{"compound": "orthorhombic Ti2PbO5", "space_group": "Pmmn, orthorhombic", "method": "r2SCAN", "gravimetric heat capacity at constant volume (298 K) [J/(g K)]": 0.400}
{"compound": "orthorhombic TiGdO3", "method": "PBEsol+U", "remark": "without LO-TO splitting", "highest Γ-point phonon frequency [cm⁻¹]": 651}
{"compound": "hexagonal LaSiO3F", "space_group": "P-62c, hexagonal", "system": "electrons", "method": "r²SCAN with spin–orbit coupling", "remark": "The electrons are so heavy that they may hop rather than move in bands, which the calculation assumes", "maximum S²σ/τ at room temperature [×10¹⁰ W/(m K² s)]": 1.8, "maximum S²σ/τ at 600 K [×10¹⁰ W/(m K² s)]": 1.2, "maximum S²σ/τ at 900 K [×10¹⁰ W/(m K² s)]": 0.90}
{"compound": "monoclinic Ga2Cu2Se3S", "space_group": "C2, monoclinic", "method": "r2SCAN", "ν of the strongest IR band [cm⁻¹]": 327, "intensity of the strongest IR band [km/mol]": 393, "total integrated IR intensity [km/mol]": 1446, "highest polar LO phonon frequency [cm⁻¹]": 349}
{"compound": "NiP2O6", "space_group": "C2/c", "system": "at 600 K", "method": "r²SCAN+U", "lattice thermal conductivity (κl) along [100] [W m-1 K-1]": 1.4, "lattice thermal conductivity κl in the b direction [W m-1 K-1]": 1.7, "c-axis phonon thermal conductivity kph [W m-1 K-1]": 1.5}
{"compound": "La2CuRhO6", "space_group": "R-3", "method": "r2SCAN", "remark": "may be too low, without LO-TO splitting", "high-frequency edge of the phonon DOS [cm⁻¹]": 583}
{"compound": "tetragonal sodium tetrafluoroaurate(III)", "space_group": "I4/mcm, tetragonal", "system": "electrons", "method": "r²SCAN with spin–orbit coupling", "Seebeck coefficient α for a doping density of 1e+18/cm³ at 600 K [μV K⁻¹]": -814, "Seebeck coefficient α for a doping density of 1e+19/cm³ at 600 K [μV K⁻¹]": -615, "Seebeck coefficient α for a doping density of 1e+20/cm³ at 600 K [μV K⁻¹]": -417, "Seebeck coefficient α for a doping density of 1e+21/cm³ at 600 K [μV K⁻¹]": -219}
{"compound": "trigonal Zr2HfN3", "space_group": "P-3m1, trigonal", "method": "r2SCAN", "electron–phonon mass-enhancement parameter λ": 0.86, "percentage of the electron-phonon coupling constant λ from the three lowest branches [%]": 26, "superconducting Tc [K]": 13, "anisotropic superconducting transition temperature [K]": 14, "McMillan Tc [K]": 14, "Allen–Dynes Tc [K]": 15}
{"compound": "triclinic Mo2ULi2O10", "space_group": "P-1, triclinic", "system": "holes", "method": "HSE06 with spin–orbit coupling", "remark": "The holes are so heavy that they may hop rather than move in bands, which the calculation assumes", "maximum S²σ/τ at room temperature [×10¹⁰ W/(m K² s)]": 4.7, "maximum S²σ/τ at 600 K [×10¹⁰ W/(m K² s)]": 3.1, "maximum S²σ/τ at 900 K [×10¹⁰ W/(m K² s)]": 3.1}
{"compound": "BaSrSn", "space_group": "Pnma", "system": "at 300 K", "method": "r2SCAN", "cubic anharmonic force as a percentage of the harmonic force at classical thermal displacements": 20, "4ph percentage of the scattering rate of heat-carrying modes": 11, "off-diagonal contribution to lattice thermal conductivity in percent": 9}
{"compound": "SrPdF6", "space_group": "R-3", "method": "r2SCAN", "remark": "without LO-TO splitting", "highest Γ-point phonon frequency [cm⁻¹]": 590}
{"compound": "rhombohedral ScNi2SbO6", "space_group": "R3, rhombohedral", "method": "PBEsol+U", "longitudinal e_max [C/m²]": 0.45, "highest longitudinal piezoelectric charge constant d [pC/N]": 2.5, "highest piezoelectric d constant for shear deformation [pC/N]": 4.9, "magnitude of the hydrostatic piezoelectric strain constant [pC/N]": 0.4, "maximum longitudinal g coefficient [mV m/N]": 21.7, "max. coupling kt² [%]": 0.6}
{"compound": "triclinic VSnMg2O6", "space_group": "P1, triclinic", "method": "HSE06", "ion-clamped dielectric constant": 4.25, "refractive index": 2.06, "birefringence Δn": 0.054, "optical reflectivity at photon energies below Eg": 0.120, "electronic polarizability volume [Å³ per formula unit]": 13.0}
{"compound": "tetragonal CaTe2", "space_group": "I4/mcm, tetragonal", "method": "r²SCAN with spin–orbit coupling", "remark": "The undoped crystal's own electrons and holes change the coefficient by 10 μV/K or more up to 10¹⁸ per cm³ at 300 K, up to 10¹⁹ at 600 K and up to 10²⁰ at 900 K, and the second set's often at heavier doping and lower temperature too. Those values, of which some even have their sign reversed, hang on the gap, and on giving electrons and holes the same relaxation time. r2SCAN usually makes a gap too narrow. HSE06 gives these bands a gap of 0.58 eV", "thermopower S (undoped, T = 300 K) [μV K⁻¹]": -18, "thermopower S (undoped, T = 600 K) [μV K⁻¹]": -56, "thermopower S (undoped, T = 900 K) [μV K⁻¹]": -58}
{"compound": "monoclinic TaCuO3", "space_group": "C2/m, monoclinic", "system": "electrons", "method": "HSE06 with spin–orbit coupling", "Seebeck coefficient α for a doping density of 1e+18/cm³ at 900 K [μV K⁻¹]": -780, "Seebeck coefficient α for a doping density of 1e+19/cm³ at 900 K [μV K⁻¹]": -581, "Seebeck coefficient α for a doping density of 1e+20/cm³ at 900 K [μV K⁻¹]": -382, "Seebeck coefficient α for a doping density of 1e+21/cm³ at 900 K [μV K⁻¹]": -176}
{"compound": "triclinic Sr3Si2B6O16", "space_group": "P-1, triclinic", "system": "at 600 K", "method": "r2SCAN", "median group velocity of heat-carrying phonons along the direction of lowest thermal conductivity [km s⁻¹]": 2.1, "median phonon lifetime (heat-carrying modes, minimum-κ direction) [ps]": 4.4}
{"compound": "trigonal ordered MoSe1.5S0.5", "space_group": "P3m1, trigonal", "method": "r²SCAN+rVV10", "Δa/a (%) per 1% ΔV/V": 0.13, "percent change in lattice parameter c per 1% change in volume": 0.75}
{"compound": "hexagonal RuZr6Sb2", "space_group": "P-62m, hexagonal", "method": "PBEsol with spin–orbit coupling", "plasma frequency [eV]": 3.0, "square root of the mean-square Fermi velocity [×10⁶ m/s]": 0.25, "sum of the spin-up and spin-down DOS at the Fermi energy [per eV per atom]": 1.17, "electron–phonon mass-enhancement parameter λ": 0.82, "electron–phonon transport coupling constant λtr": 0.92, "phonon energy ħω where cumulative λtr(ω) reaches λtr/2 [meV]": 13}
{"compound": "trigonal neodymium oxysulphide", "space_group": "P-3m1, trigonal", "system": "at 300 K", "method": "r2SCAN", "frequency below which phonons contribute 50% of κL [cm⁻¹]": 65, "frequency below which phonons contribute 90% of κL [cm⁻¹]": 140}
{"compound": "triclinic C4H7N8NaO3", "space_group": "P-1, triclinic", "system": "holes", "method": "HSE06 with spin–orbit coupling", "remark": "The holes are so heavy that they may hop rather than move in bands, which the calculation assumes", "Seebeck coefficient α for a doping density of 1e+18/cm³ at 900 K [μV K⁻¹]": 754, "Seebeck coefficient α for a doping density of 1e+19/cm³ at 900 K [μV K⁻¹]": 555, "Seebeck coefficient α for a doping density of 1e+20/cm³ at 900 K [μV K⁻¹]": 356, "Seebeck coefficient α for a doping density of 1e+21/cm³ at 900 K [μV K⁻¹]": 149}
{"compound": "TlSe-type thallium monosulfide", "system": "holes", "method": "HSE06 with spin–orbit coupling", "Seebeck coefficient α for a doping density of 1e+18/cm³ at room temperature [μV K⁻¹]": 410, "Seebeck coefficient α for a doping density of 1e+19/cm³ at room temperature [μV K⁻¹]": 219, "Seebeck coefficient α for a doping density of 1e+20/cm³ at room temperature [μV K⁻¹]": 71}
{"compound": "monoclinic PrKSiS4", "space_group": "P2_1, monoclinic", "method": "r²SCAN+rVV10", "1D u_rms(K) at 0 K [Å]": 0.069, "1D u_rms(Pr) at 0 K [Å]": 0.039, "1D u_rms(Si) at 0 K [Å]": 0.050, "1D u_rms(S) at 0 K [Å]": 0.056}
{"compound": "monoclinic Sm4N2S3", "space_group": "C2/m, monoclinic", "system": "at 300 K", "method": "r2SCAN", "median group velocity vg of the heat carriers in the direction of maximum thermal conductivity [km s⁻¹]": 1.8, "κ-weighted median phonon lifetime for transport along the most conductive direction [ps]": 17}
{"compound": "trigonal GaSiPS", "space_group": "P3m1, trigonal", "method": "r²SCAN and r²SCAN+rVV10", "static εr": 8.6}
{"compound": "BeZnSn2As4", "space_group": "I-4", "system": "at 300 K", "method": "r2SCAN", "frequency below which phonons contribute 50% of κL [cm⁻¹]": 46, "frequency below which phonons contribute 90% of κL [cm⁻¹]": 91}
{"compound": "trigonal Ac2O2Se", "space_group": "P-3m1, trigonal", "system": "at 600 K", "method": "r2SCAN", "frequency below which phonons contribute 50% of κL [cm⁻¹]": 55, "frequency below which phonons contribute 90% of κL [cm⁻¹]": 108}
{"compound": "K2TiF6", "space_group": "P-3m1", "system": "electrons", "method": "HSE06 with spin–orbit coupling", "remark": "The electrons are so heavy that they may hop rather than move in bands, which the calculation assumes", "Seebeck coefficient α for a doping density of 1e+18/cm³ at 600 K [μV K⁻¹]": -915, "Seebeck coefficient α for a doping density of 1e+19/cm³ at 600 K [μV K⁻¹]": -717, "Seebeck coefficient α for a doping density of 1e+20/cm³ at 600 K [μV K⁻¹]": -518, "Seebeck coefficient α for a doping density of 1e+21/cm³ at 600 K [μV K⁻¹]": -319}
{"compound": "monoclinic CoCuBaF6", "space_group": "C2, monoclinic", "method": "r²SCAN+U", "energy above hull (E_hull) [meV/atom]": 41, "crystal density [g/cm³]": 4.43}
{"compound": "Cd3ZnO4", "space_group": "Pmn21", "system": "electrons", "method": "r²SCAN with spin–orbit coupling", "remark": "The undoped crystal's own electrons and holes change the coefficient by 10 μV/K or more up to 10¹⁸ per cm³ at 600 K and up to 10¹⁹ at 900 K, and the second set's often at heavier doping and lower temperature too. Those values hang on the gap, and on giving electrons and holes the same relaxation time. r2SCAN usually makes a gap too narrow. HSE06 gives these bands a gap of 1.29 eV", "peak thermoelectric power factor per relaxation time at 900 K for a thermopower magnitude of 100 μV/K or more [×10¹⁰ W/(m K² s)]": 6.0}
{"compound": "tetragonal PtSm2BaO5", "space_group": "P4/mbm, tetragonal", "system": "at 600 K", "method": "r2SCAN", "median MFP of heat-carrying phonons [nm]": 4.0, "median group velocity of heat-carrying phonons [km s⁻¹]": 2.4, "median lifetime of heat-carrying phonons [ps]": 2.0}
{"compound": "CaNiGe2", "space_group": "Cmcm", "method": "r2SCAN", "directionally averaged linear thermal expansion coefficient αL at 100 K [10⁻⁶/K]": 9.1, "directionally averaged linear thermal expansion coefficient αL at 200 K [10⁻⁶/K]": 13.0, "directionally averaged linear thermal expansion coefficient αL at room temperature [10⁻⁶/K]": 14.0, "directionally averaged linear thermal expansion coefficient αL at 400 K [10⁻⁶/K]": 14.4, "directionally averaged linear thermal expansion coefficient αL at 500 K [10⁻⁶/K]": 14.7, "directionally averaged linear thermal expansion coefficient αL at 700 K [10⁻⁶/K]": 14.9}
{"compound": "Cs2Sr2BiSb", "space_group": "P4mm", "system": "at 300 K", "method": "r²SCAN+rVV10", "lattice contribution to the thermal conductivity [W m-1 K-1]": 0.89, "monoisotopic lattice thermal conductivity [W m-1 K-1]": 0.89, "κph with boundary scattering for 100 nm grains [W m-1 K-1]": 0.69, "thermal diffusivity due to phonons [mm²/s]": 1.0, "CV [MJ/(m³ K)]": 0.85, "heat-capacity-weighted anharmonic linewidth (% of frequency)": 3.5}